NbMoS3 (space group #11) / DFT (r2SCAN) / volume per atom: 17.4 Å³/atom
Lu3Y2Ge3 (space group #38) / DFT (r2SCAN) / magnetic moment: 0.00 μ_B/atom
Li2Si5O11 (space group #5) / r2SCAN+rVV10 / E_form: -2.93 eV per atom
Na2TiNiH6 (space group P4mm) / r2SCAN+rVV10 / volume per atom: 8.6 Å³/atom
BaCoSi2O6 (space group Pmmm) / r2SCAN+U / computed band-gap energy: 1.93 eV
BaBiH (space group #139) / r2SCAN+rVV10 / D_calc: 6.26 g/cc / energy relative to competing phases: 91 meV/atom / E_coh: 3.03 eV per atom / DOS(E_F): 0.24 per eV per atom
lanthanum oxybromide (space group #129) / optB86b-vdW / D_calc: 6.16 g/cc; vs experimental value: density 6.11 g/cm³ (PbFCl type, X-ray density from lattice constants, X-ray diffraction)
Cs2S2O3·H2O (space group C2/m) / hybrid DFT (HSE06) / computed E_g^dir: 5.66 eV